First-principles data

Compound, Space group, Theory, Bulk modulus [GPa]
LaCuO3, Fd-3m, r²SCAN+U, 136
Na3MoO4F, Pnma, r²SCAN+rVV10, 42